First-principles data

With r2SCAN meta-GGA, we obtain for Ta diffusion in the fcc Cu matrix, away from grain boundaries (remark: this method missed its lab check) a migration barrier of the pair of substitutional Ta and a vacancy on Cu sites of 0.77 eV.